Simulation summary

Task: estimate the r2SCAN+rVV10 result for antipolar orthorhombic (Pbca) HfO2 with Al on 12.5% of the cation sites and compensating vacancies on 3.12% of the O sites, with the dopants filling adjacent cation planes in turn, normal to the polar phase's b axis (fully relaxed Hf28Al4O62 supercell) (remark: not checked against measurements).
Answer: shortest pseudocubic lattice parameter 4.937 angstrom, intermediate edge length of the pseudocubic cell 5.016 angstrom and maximum pseudocubic lattice parameter 5.185 angstrom

Q: What does r2SCAN+rVV10 give for magnesium-doped HfO2 in the polar Pca2_1 phase, Mg on 3.12% of cation sites with compensating V_O on 1.56% of O sites (Hf31MgO63 SQS supercell, one configuration, matched to the polar phase's (001) plane at -1% biaxial strain, own lowest-energy orientation) (remark: not checked against measurements)?
A: The shortest pseudocubic lattice parameter is 4.965 angstrom, the intermediate edge length of the pseudocubic cell is 5.087 angstrom and the maximum pseudocubic lattice parameter is 5.171 angstrom.

Q: What does GGA-PBEsol give for antipolar orthorhombic HfO2 (space group Pbca) in which vanadium substitutes for 3.12% of the cations and nitrogen for 1.56% of the anions (fully relaxed Hf31VO63N supercell, one special quasi-random structure) (remark: not checked against measurements)?
A: The shortest pseudocubic lattice parameter is 4.980 angstrom, the intermediate edge length of the pseudocubic cell is 5.039 angstrom and the maximum pseudocubic lattice parameter is 5.210 angstrom.

Task: estimate the r2SCAN+rVV10 result for Sc-doped monoclinic HfO2 (P21/c) with 6.25% of cation sites doped, charge-compensating O vacancies on 1.56% of O sites and uncompensated O vacancies on a further 1.56% (fully relaxed Hf30Sc2O62 supercell, one special quasi-random structure) (remark: not checked against measurements).
Answer: shortest pseudocubic lattice parameter 5.095 angstrom, intermediate edge length of the pseudocubic cell 5.171 angstrom and maximum pseudocubic lattice parameter 5.257 angstrom

Q: What does GGA-PBEsol give for monoclinic P21/c HfO2 with 6.25% Si substitution on the cation sublattice and 1.56% uncompensated vacancies on the O sublattice (fully relaxed Hf30Si2O63 supercell, one special quasi-random structure) (remark: not checked against measurements)?
A: The shortest pseudocubic lattice parameter is 5.094 angstrom, the intermediate edge length of the pseudocubic cell is 5.100 angstrom and the maximum pseudocubic lattice parameter is 5.307 angstrom.

Task: estimate the LDA result for antipolar Pbca ZrO2 co-doped with 3.12% Y and 3.12% Ga on the cation sublattice and charge-compensated by 1.56% vacancies on the O sublattice (fully relaxed Zr30YGaO63 supercell, one special quasi-random structure) (remark: not checked against measurements).
Answer: shortest pseudocubic lattice parameter 4.993 angstrom, intermediate edge length of the pseudocubic cell 5.042 angstrom and maximum pseudocubic lattice parameter 5.204 angstrom

Q: What does r²SCAN give for Ti-doped monoclinic HfO2 (P21/c) with 6.25% of cation sites substituted (Hf30Ti2O64 SQS supercell, one configuration, matched to the polar phase's (001) plane at -1% biaxial strain, own lowest-energy orientation) (remark: not checked against measurements)?
A: The shortest pseudocubic lattice parameter is 4.961 angstrom, the intermediate edge length of the pseudocubic cell is 5.190 angstrom and the maximum pseudocubic lattice parameter is 5.300 angstrom.

Q: What does r2SCAN+rVV10 give for the tetragonal polymorph of Hf0.5Zr0.5O2 (P42/nmc) with 6.25% of its cation sites taken by Y and 6.25% by Ta (Hf14Zr14Y2Ta2O64 SQS supercell, one configuration, matched to the polar phase's (001) plane at -2% biaxial strain, own lowest-energy orientation) (remark: not checked against measurements)?
A: The shortest pseudocubic lattice parameter is 4.949 angstrom, the intermediate edge length of the pseudocubic cell is 5.150 angstrom and the maximum pseudocubic lattice parameter is 5.209 angstrom.

Task: estimate the r2SCAN+rVV10 result for C-doped monoclinic ZrO2 (P21/c) with 3.12% of cation sites substituted (fully relaxed Zr31CO64 supercell, one special quasi-random structure) (remark: not checked against measurements).
Answer: shortest pseudocubic lattice parameter 5.151 angstrom, intermediate edge length of the pseudocubic cell 5.206 angstrom and maximum pseudocubic lattice parameter 5.317 angstrom

Task: estimate the GGA-PBEsol result for Gd-doped, O-deficient tetragonal Hf0.5Zr0.5O2 (P42/nmc) with Gd on 6.25% of cation sites and compensating vacancies on 1.56% of O sites (Hf15Zr15Gd2O63 SQS supercell, one configuration, matched to the polar phase's (001) plane at -1% biaxial strain, own lowest-energy orientation) (remark: not checked against measurements; the tetragonal cell is distorted, and is tetragonal only on average).
Answer: shortest pseudocubic lattice parameter 5.002 angstrom, intermediate edge length of the pseudocubic cell 5.180 angstrom and maximum pseudocubic lattice parameter 5.207 angstrom

Q: What does LDA give for monoclinic HfO2, space group P21/c, anion-doped with nitrogen (9.38% of anion sites) and containing 4.69% compensating oxygen vacancies (fully relaxed Hf32O55N6 supercell) (remark: not checked against measurements)?
A: The shortest pseudocubic lattice parameter is 5.066 angstrom, the intermediate edge length of the pseudocubic cell is 5.113 angstrom and the maximum pseudocubic lattice parameter is 5.220 angstrom.

Task: estimate the GGA-PBEsol result for monoclinic (P21/c) ZrO2 with Ca on 3.12% of the cation sites and Ta on 6.25% of the cation sites (stress-free, one quasi-random Zr29Ta2CaO64 cell) (remark: not checked against measurements).
Answer: shortest pseudocubic lattice parameter 5.124 angstrom, intermediate edge length of the pseudocubic cell 5.208 angstrom and maximum pseudocubic lattice parameter 5.291 angstrom

Task: estimate the r2SCAN+rVV10 result for Si-doped monoclinic Hf0.5Zr0.5O2 (P21/c) with 6.25% of cation sites substituted (Hf15Zr15Si2O64 SQS supercell, one configuration, matched to the polar phase's (001) plane at 0% biaxial strain, own lowest-energy orientation) (remark: not checked against measurements; the monoclinic phase is strongly distorted).
Answer: shortest pseudocubic lattice parameter 5.023 angstrom, intermediate edge length of the pseudocubic cell 5.171 angstrom and maximum pseudocubic lattice parameter 5.294 angstrom

Task: estimate the r2SCAN+rVV10 result for Ba-substituted Pbca ZrO2 (antipolar orthorhombic), Ba/(all cations) = 3.12%, compensating O vacancy site fraction = 1.56% (Zr31BaO63 SQS supercell, one configuration, matched to the polar phase's (111) plane at +1% biaxial strain, own lowest-energy orientation) (remark: not checked against measurements).
Answer: shortest pseudocubic lattice parameter 5.074 angstrom, intermediate edge length of the pseudocubic cell 5.136 angstrom and maximum pseudocubic lattice parameter 5.309 angstrom

Q: What does r2SCAN+rVV10 give for Ga-doped, O-deficient tetragonal ZrO2 (P42/nmc) with Ga on 6.25% of cation sites and compensating vacancies on 1.56% of O sites (Zr30Ga2O63 SQS supercell, one configuration, matched to the polar phase's (001) plane at 0% biaxial strain, own lowest-energy orientation) (remark: not checked against measurements)?
A: The shortest pseudocubic lattice parameter is 5.051 angstrom, the intermediate edge length of the pseudocubic cell is 5.067 angstrom and the maximum pseudocubic lattice parameter is 5.261 angstrom.

Task: estimate the GGA-PBEsol result for Ba-doped, O-deficient tetragonal Hf0.5Zr0.5O2 (P42/nmc) with Ba on 3.12% of cation sites and compensating vacancies on 1.56% of O sites (Zr16Hf15BaO63 SQS supercell, one configuration, matched to the polar phase's (111) plane at +2% biaxial strain, own lowest-energy orientation) (remark: not checked against measurements; the tetragonal cell is distorted, and is tetragonal only on average).
Answer: shortest pseudocubic lattice parameter 5.129 angstrom, intermediate edge length of the pseudocubic cell 5.159 angstrom and maximum pseudocubic lattice parameter 5.182 angstrom